Simulation summary

When GaCrP in P-62m is calculated with LDA, the theoretical bandgap is 0.0 eV. We ran HSE06@PBE on ordered Mg0.5Zn0.5O in No. 166 and found that its theoretical bandgap is 4.2 eV. Experimentally, Mg0.5Zn0.5O (alloy) has a band gap of 4.5 eV (film, metastable solid solution). We ran HSE06 on niobium tetratelluride in No. 124 and found that its theoretical bandgap is 0.0 eV. In experiments on it, the band gap is 0 eV (metallic, no gap). We ran LDA on ordered MoS1.25Se0.75 in No. 156 ((0001) plane strained biaxially by +2%, remaining dimensions unchanged) and found that its theoretical bandgap is 0.0 eV.